Calculated properties

GGA-PBEsol predicts that a nanosheet of MoTe2 in #187 (4 layers) has a hole mass (harmonic mean over directions) of 0.659 m_e.

DFT-LDA predicts that a nanosheet of ZrSe2 in #186 (1 layer) (remark: doubtful: the gap is so narrow that the bands may be inverted) has a hole mass (harmonic mean over directions) of 0.153 m_e.

GGA-PBEsol predicts that Y4SeS3Te2 in C2 has a hole mass (harmonic mean over directions) of 0.357 m_e, a shear modulus (Hill average) of 23.12 GPa, a Young's modulus (Hill average) of 59.65 GPa, a highest zone-centre vibration of the computed cell of 315.0 cm⁻¹, an energy of mixing from Y2Se2Te and Y2S2Te in the Immm structure of 4.009 meV/atom and a Poisson's ratio (Hill average) of 0.290.

HSE06+D3 gives a nanosheet of HfTeSe4 in #12 (2 layers) a hole mass (harmonic mean over directions) of 0.230 m_e.

MS0 gives orthorhombic CaZrO3 in #62 a hole mass (harmonic mean over directions) of 0.913 m_e and a median energy of the optical transitions of 8.823 eV.

r2SCAN+rVV10 gives orthorhombic perovskite YInO3 a hole mass (harmonic mean over directions) of 1.188 m_e.

GGA-PBEsol predicts that InAl4As2Sb3 in Cm has a hole mass (harmonic mean over directions) of 0.157 m_e.

EV93 gives CsLuTe2 in #166 a hole mass (harmonic mean over directions) of 0.370 m_e.

r2SCAN+rVV10 gives SnPb5O8 in #2 (remark: doubtful) a hole mass (harmonic mean over directions) of 1.900 m_e.

r²SCAN gives Pb3Sn2S2Se3 in R3m (remark: doubtful: the gap is so narrow that the bands may be inverted) a hole mass (harmonic mean over directions) of 0.083 m_e.

r²SCAN gives Ce4S5O3 in #215 a hole mass (harmonic mean over directions) of 0.979 m_e.

DFT-LDA predicts that InPS2Se2 in #5 has a hole mass (harmonic mean over directions) of 0.625 m_e.